Calculations on the reaction H2 → H* + H* (dissociative adsorption) on bare Ge(100), with buckled dimers (p(2×2)) (1.28 nm² simulation cell) with transition-state theory on HSE06-D3(BJ)//r2SCAN+rVV10 (remark: r2SCAN+rVV10 missed its lab check on barriers) yield a log10 of the rate of crossing the barrier in s⁻¹ (from the gas at 1 Torr, per free site, 100 °C) of -4.7, a log10 of the rate of crossing the barrier in s⁻¹ (from the gas at 1 Torr, per free site, 200 °C) of -3.0, a log10 of the rate of crossing the barrier in s⁻¹ (from the gas at 1 Torr, per free site, 300 °C) of -1.8 and a log10 of the rate of crossing the barrier in s⁻¹ (from the gas at 1 Torr, per free site, 400 °C) of -1.1.

Calculations on the ligand transfer F* + SiCl3(CH3) → Cl* + SiFCl2(CH3), which hands Cl to a top Si atom (originally bonded to 3 O and 1 F) on amorphous SiO2 with 4.1 F per nm² (1.45 nm² cell) with transition-state theory on ωB97M-V//r2SCAN+rVV10 (remark: r2SCAN+rVV10 missed its lab check on barriers; one patch of a glass that a learned potential made; the surface is metastable, as it has a lower form) yield a log10 of the rate of crossing the barrier in s⁻¹ (from the gas at 1 Torr, per free site, 150 °C) of -17.6, a log10 of the rate of crossing the barrier in s⁻¹ (from the gas at 1 Torr, per free site, 250 °C) of -14.2, a log10 of the rate of crossing the barrier in s⁻¹ (from the gas at 1 Torr, per free site, 350 °C) of -11.8, a log10 of the rate constant of crossing the barrier in s⁻¹ (from the adsorbed state, 150 °C) of -11.9, a log10 of the rate constant of crossing the barrier in s⁻¹ (from the adsorbed state, 250 °C) of -7.4 and a log10 of the rate constant of crossing the barrier in s⁻¹ (from the adsorbed state, 350 °C) of -4.4.

Calculations on the etch step (*Si)2(*SiF)Si• + SF4(g) → (*Si)2(*SiF)SiF + SF3(g) (the dangling bond taking F from SF4) on dimerized Si(100)-(2×1) with one terminal Si-F bond per dimer atom (lateral cell size: 1.18 nm²) with transition-state theory on RPBE//r2SCAN+rVV10 (remark: r2SCAN+rVV10 missed its lab check on barriers; semilocal DFT tends to lower or remove radicals' barriers) yield a log10 of the rate of crossing the barrier in s⁻¹ (from the gas at 1 Torr, per free site, 25 °C) of -4.8, a log10 of the rate of crossing the barrier in s⁻¹ (from the gas at 1 Torr, per free site, 250 °C) of -1.8 and a log10 of the rate of crossing the barrier in s⁻¹ (from the gas at 1 Torr, per free site, 600 °C) of 0.0.

With transition-state theory on HSE06-D3(BJ)//r2SCAN+rVV10, we obtain for the ligand transfer F* + B(CH3)3 → CH3* + BF(CH3)2, which hands CH3 to a top Zr atom (originally bonded to 6 F) on β-ZrF4(100) (1.54 nm² cell) (remark: r2SCAN+rVV10 missed its lab check on barriers; a lower path may exist; the products lie above the transition state) a log10 of the rate of crossing the barrier in s⁻¹ (from the gas at 1 Torr, per free site, 150 °C) of -4.1, a log10 of the rate of crossing the barrier in s⁻¹ (from the gas at 1 Torr, per free site, 250 °C) of -3.5, a log10 of the rate of crossing the barrier in s⁻¹ (from the gas at 1 Torr, per free site, 350 °C) of -3.0, a log10 of the rate constant of crossing the barrier in s⁻¹ (from the adsorbed state, 150 °C) of 4.5, a log10 of the rate constant of crossing the barrier in s⁻¹ (from the adsorbed state, 250 °C) of 5.6 and a log10 of the rate constant of crossing the barrier in s⁻¹ (from the adsorbed state, 350 °C) of 6.4.